We ran RPA@r2SCAN on BaSrNb₂O₆ (barium strontium niobium oxide) (space group Fm3̄m, no. 225) (remark: doubtful: the cell and its end members may not have kept one structure) and found that its mixing enthalpy with respect to Pm3̄m BaNbO₃ and Pm3̄m SrNbO₃ is 2.505 meV atom⁻¹.